First-principles data

An atomically thin sheet of Fe2Te [P-3m1, #164] (1-layer) was studied in PBEsol+DMFT, where its maximum dynamically screened moment of a d shell in the paramagnetic state equals 2.088 μ_B and its maximum short-time (τ = 0) d-shell moment equals 2.474 μ_B. Within PBEsol+DMFT, a neutral Ge vacancy in MgRuIrGe [F-43m] (32-atom cell) is found to have a maximum dynamically screened moment of a d shell in the paramagnetic state of 0.198 μ_B and a maximum short-time (τ = 0) d-shell moment of 1.408 μ_B. A neutral vacancy on the oxygen sublattice (V_{O}) (3-fold site) in NiBi2PtO6 [R3, #146] (30-atom supercell) was studied in PBEsol+DMFT, where its maximum dynamically screened moment of a d shell in the paramagnetic state equals 1.855 μ_B and its maximum short-time (τ = 0) d-shell moment equals 1.903 μ_B. Within PBEsol+DMFT, a neutral H vacancy in VTe2H [R3m] (28-atom cell) is found to have a maximum dynamically screened moment of a d shell in the paramagnetic state of 0.334 μ_B and a maximum short-time (τ = 0) d-shell moment of 1.858 μ_B.